First-principles data

formula	space group	case	theory	remark	result
HfZrO4	Pc, monoclinic	Y-Sr pair (Y_{Hf}–Sr_{Hf}), ordered phase of the alloy, minimum-energy defect configuration at each q	HSE06	not checked against measurements	lowest principal value of the elastic dipole (positive if it expands the crystal) (charge -1, Fermi level at the valence band top) 22.4 eV; middle principal value of the elastic dipole (positive if it expands the crystal) (charge -1, Fermi level at the valence band top) 27.6 eV; highest principal value of the elastic dipole (positive if it expands the crystal) (charge -1, Fermi level at the valence band top) 33.3 eV
4H-SiC	P63mc	P on C's site next to Sc on Si's site, in its lowest form at each charge	r2SCAN	not checked against measurements	lowest principal value of the elastic dipole (positive if it expands the crystal) (charge +1, Fermi level at the valence band top) 15.2 eV; middle principal value of the elastic dipole (positive if it expands the crystal) (charge +1, Fermi level at the valence band top) 34.5 eV; highest principal value of the elastic dipole (positive if it expands the crystal) (charge +1, Fermi level at the valence band top) 34.9 eV
alpha-Al2O3	R-3c	C on Al's site next to Zr on Al's site, in its lowest form at each charge	DD-r2SCAN	not checked against measurements	lowest principal value of the elastic dipole (positive if it expands the crystal) (charge +2, Fermi level at the valence band top) 15.2 eV; middle principal value of the elastic dipole (positive if it expands the crystal) (charge +2, Fermi level at the valence band top) 15.2 eV; highest principal value of the elastic dipole (positive if it expands the crystal) (charge +2, Fermi level at the valence band top) 37.5 eV
monoclinic HfO2	-	Ta-Sr pair (Ta_{Hf}–Sr_{Hf}), most stable geometry for each charge state	DD-r2SCAN	not checked against measurements	lowest principal value of the elastic dipole (positive if it expands the crystal) (charge -1, Fermi level at the valence band top) 8.1 eV; middle principal value of the elastic dipole (positive if it expands the crystal) (charge -1, Fermi level at the valence band top) 13.3 eV; highest principal value of the elastic dipole (positive if it expands the crystal) (charge -1, Fermi level at the valence band top) 19.7 eV